First-principles data

DFT-r2SCAN gives Pd3SbS5 (P212121) a crystal density of 5.70 g cm⁻³, an energy relative to competing phases of 93 meV per atom, an energy of cohesion of 3.60 eV per atom and a DOS at the Fermi level of 0.25 per eV per atom.
r2SCAN+D4 gives Bi(OH)2F (P2_1/m, monoclinic) a crystal density of 6.80 g cm⁻³.